At the r2SCAN+rVV10 level, the reaction Y-O-H* + Sn(NMe2)4 → Y-O-Sn(NMe2)3* + HNMe2 (next cycle's ligand exchange; following O-H* + YCp3 → O-Y(C5H5)2* + CpH and then O-Y(C5H5)2* + H2O → O-Y(C5H5)(OH)* + CpH and then O-Y(C5H5)(OH)* + H2O → O-Y(OH)2* + CpH; the grafted Y is bonded to three O and one OH of the surface) on α-cristobalite SiO2(101) with 4.9 single silanols per nm² (1.63 nm² cell) (remark: a surface group had already gained or lost an atom, unlike in the equation; the starting fragment isn't quite the equation's) shows a theoretical E_gap (thin slab, incl. surface states, before reaction) of 5.63 eV, a theoretical E_LUMO − E_HOMO of the thin slab in the TS configuration (surface states counted) of 3.39 eV and a theoretical band gap of the thin slab after the reaction step (surface states included, any gas-phase product removed) of 3.80 eV. At the HSE06-D3(BJ)//r2SCAN+rVV10 level, the etch step (*GeH)(*Si)2Si(OH) + HBr(g) → (*GeH)(*Si)2SiBr + H2O(g) (HBr replacing OH) on (100)-oriented Si0.5Ge0.5 with every surface dimer passivated as Si–OH and Ge–H, on alternate sides of the dimer row (attack on the 1.66 Å bond of Si, initial distances to O, Si, Si and Ge of 1.66, 2.35, 2.36 and 2.47 Å respectively, 1.22 nm² slab cell) (remark: its k-points omit Γ, so the gap may be too wide; one random arrangement of the alloy) shows a theoretical electronic gap of the starting thin slab model, counting surface states of 1.89 eV, a position of the slab's highest filled level prior to reaction, with the vacuum level set to zero of -4.99 eV, a lowest unoccupied level of the slab relative to the vacuum level before reaction of -3.10 eV, a theoretical thin-slab energy gap at the reaction saddle point, taking surface states into account of 1.85 eV, a theoretical band gap Eg of the thin slab after reaction (surface states included, any gas-phase product removed) of 1.91 eV and a highest occupied energy level of the slab relative to vacuum after the reaction step and removal of any gaseous product of -5.21 eV. According to r2SCAN+rVV10, the etch step (*Si)SiH3 → *SiH + SiH2(g) (SiH2 leaving; once the site has reacted with 2 H2) on Si(110) surface with each topmost Si atom bonded to one H atom (periodic slab with a lateral area of 1.25 nm²) (remark: its k-points omit Γ, so the gap may be too wide) has a theoretical electronic gap of the starting thin slab model, counting surface states of 2.11 eV. At the r2SCAN+rVV10 level, the reaction O-H* + SiMeCl3 → O-SiMeCl2* + HCl (first ligand exchange) on hydroxylated m-HfO2(-111) surface with 2.3 nm⁻² terminal and 2.3 nm⁻² bridging OH (periodic cell with a 1.31 nm² cross section) shows a theoretical E_gap (thin slab, incl. surface states, before reaction) of 4.84 eV and a theoretical band gap of the thin slab after the reaction step (surface states included, any gas-phase product removed) of 4.81 eV. At the HSE06-D3(BJ)//r2SCAN+rVV10 level, the etch step *AlF2 + *N + HF(g) + H2O(g) → *AlF2-F + *N-H + H2O(g) (HF splitting its H-F bond over AlF2 and N, with H2O as the proton's relay) on AlN(0001) bearing 0.75 F per topmost Al (periodic slab with a lateral area of 1.00 nm²) (remark: one edge is a state of the slab's back; the polar slab has an unscreened field) shows a theoretical electronic gap of the starting thin slab model, counting surface states of 3.95 eV, a position of the slab's highest filled level prior to reaction, with the vacuum level set to zero of -9.03 eV and a lowest unoccupied level of the slab relative to the vacuum level before reaction of -5.08 eV. According to r2SCAN+rVV10, the etch step (*N)2(*NH)SiF + HF(g) → (*N)(*NH)SiF2 + *NH (HF breaking the Si-N back bond (to *N)) on F/NH-terminated β-Si3N4(0001) (6.0 F/nm², 6.0 NH/nm²) (periodic slab with a lateral area of 1.50 nm²) (remark: one edge is a state of the slab's back) has a theoretical electronic gap of the starting thin slab model, counting surface states of 4.59 eV. At the HSE06-D3(BJ)//r2SCAN+rVV10 level, the reaction H2O(g) + Cl* → OH* + HCl(g) (exchange with a surface group; the molecule's H atom bonds to the surface group's Cl atom, and the rest of the molecule stays on the surface) at a surface Ga atom on otherwise clean GaN(11-20) (a neighbouring N bears H, 1.14 nm² cell) (remark: its k-points omit Γ, so the gap may be too wide) shows a theoretical E_gap (thin slab, incl. surface states, before reaction) of 3.69 eV, an ε_HOMO of the starting slab relative to the vacuum level of -6.79 eV, a slab LUMO energy relative to vacuum before the reaction step of -3.11 eV, a theoretical band gap of the thin slab after the reaction step (surface states included, any gas-phase product removed) of 3.59 eV, a highest occupied level of the slab relative to the vacuum level after the reaction and removal of any gaseous product of -6.54 eV and an energy of the slab's lowest unoccupied state relative to the vacuum level after reaction and removal of any gas-phase product of -2.95 eV. At the HSE06-D3(BJ)//r2SCAN+rVV10 level, the reaction NH2* + H2O → OH* + NH3 (surface group's replacement) on amorphous Si2N2O with 1.7 NH2, 3.4 OH and 3.4 NH per nm² (1.18 nm² cell) (remark: its edge-sharing tetrahedra may be unusually reactive; one patch of a glass that a learned potential made) shows a theoretical band gap of the thin slab after the reaction step (surface states included, any gas-phase product removed) of 5.11 eV, a highest occupied level of the slab relative to the vacuum level after the reaction and removal of any gaseous product of -6.44 eV and an energy of the slab's lowest unoccupied state relative to the vacuum level after reaction and removal of any gas-phase product of -1.33 eV.